DFT results

Calculations on InScAl3N5 (R3m, #160) with DFT-LDA yield a calculated bandgap of 1.59 eV.